crystal, symmetry, method, calculated minimum direct band gap with spin-orbit coupling [eV]
monoclinic LiTlGe2Cl6, "C2/c, no. 15", r2SCAN+rVV10, 3.50